Computed values

- single Co atom on suspended single-layer GaS with one V_S in the top face, adsorption from the upper side, relaxed: r²SCAN+rVV10 (remark: this method missed its lab check) atom height above the monolayer mid-plane 2.38 Å
- β-Si3N4(0001) (6.0 NH2/nm², 6.0 NH/nm²), Al atom (bonded to 3 N, and to N of the surface) of intact adsorbed Al(NMe2)3, coverage = 0.67/nm2: PBEsol ΔSCF on r²SCAN+rVV10 geometries (remark: its lab check passed, but had no case like this; its calibration, in a metal, may not carry over) Al 2p3/2 XPS binding energy referred to the vacuum level of the surface before adsorption and calibrated to a single measured peak 76.49 eV
- clean (100)-oriented TiN surface, RuO4 adsorbed on a full inhibitor layer of trimethoxy(propyl)silane (bound by Si(nPr)(OMe)3 → SiC5H13O2* + CH3O*; 1.7 per nm²), A = 1.78 nm², P = 10 Pa: transition-state theory on r²SCAN+rVV10 (remark: not checked against measurements; with estimated vibrations) log10(equilibrium coverage) of the molecularly adsorbed species at 250 °C, as a fraction of sites and with reactions neglected 0.0
- 4H-SiC, nearest-neighbor H_{i}–H_{i} pair, 4H polytype, charge 0, C3v symmetry, local vibrational mode: the highest of 3, mainly a stretch of H-H: r2SCAN meta-GGA single-mode anharmonic fundamental ν01 3807 cm-1, anharmonic first-overtone frequency 7339 cm-1, anharmonically corrected fundamental band position after exchange of both H for D 2751 cm-1, anharmonic H/D frequency ratio 1.384, percentage change in wavenumber from harmonic to anharmonic -6.7 %
- reaction Ir(acac)3* + O* → Ir(acac)2* + CH3C(O)2CHC(CH3)O* on Ir(211), acac: acetylacetonate: optB88-vdW//rev-vdW-DF2 (remark: this method puts whole depositions too far uphill) ΔE_rxn (species adsorbed separately) -1.84 eV
- reaction Mn(CO)4(g) + e⁻ → Mn(CO)3⁻(g) + CO⁺(g) + e⁻: B2GP-PLYP-D3(BJ)//ωB97X-D3(BJ) (remark: not checked against measurements; the double hybrid and the other functionals disagree; a ground state's spin is unsure; spin-contaminated) thermochemical threshold Eth(0 K) 15.56 eV
- clean (110) surface of tungsten, reaction [C2H5S]* + HfCp(NMe2)3 → NMe2* + [C2H5S]Hf(C5H5)(NMe2)2 (HfCp(NMe2)3 = (cyclopentadienyl)tris(dimethylamido)hafnium) at a full inhibitor layer of ethanethiol (bound by EtSH → C2H5S* + ½ H2; 6.1 per nm²), A = 1.48 nm², P = 10 Pa: transition-state theory on r²SCAN+rVV10 (remark: not checked against measurements; from a constrained structure, not a true saddle; with estimated vibrations) log10 A (s⁻¹), reaction from the adsorbed state, 250 °C 8.2, log10[k(250 °C)/s⁻¹] for the adsorbed precursor state reacting -50.1
- the gas-phase reaction HfBr(OMe)3 → HfBr(OMe)2 + OMe: PBE0-D3(BJ) (remark: not checked against measurements) BDE at 298 K 472.9 kJ mol⁻¹, ΔS_rxn at 298 K and 1 bar 181 J/(mol K)
- gas-phase dissociative electron attachment e⁻ + GaCl2(OiPr) → GaCl(OiPr)⁻ + Cl: ωB97M-V//ωB97X-D3(BJ) (remark: not checked against measurements) thermochemical threshold Eth(0 K) 1.44 eV
- bilayer of MoSSe (S-Mo-Se from the bottom) on MoSSe (Se-Mo-S from the bottom) sliding from AbA BcB to AbA CaC stacking, site order: bottom to top, uppercase = anion: optB86b-vdW (remark: the same calculation in r2SCAN+rVV10 missed its lab check; sensitive to the choice of valence shells) shear domain wall width (Frenkel-Kontorova model) 3.77 nm
- (10-10) 180° domain wall in wurtzite Al0.917Y0.083N, zigzag inversion domain boundary (IDB*), single random configuration of 216 sites: r²SCAN+rVV10 a-axis lattice constant of the single-domain state 3.163 Å, c_single-domain 5.032 Å
- freestanding (101)-oriented ZrO2 thin film 8 cation layers thick, cut from the ferroelectric orthorhombic Pca2_1 phase, polar direction c, 37 Å² surface cell with 1 F⁻ attached to the positive face and 1 O exchanged for F on the negative face: r²SCAN+rVV10 (remark: not checked against measurements) separation of cation layers 7 and 8 (layer 1 at the face with positive polarization charge) 1.657 Å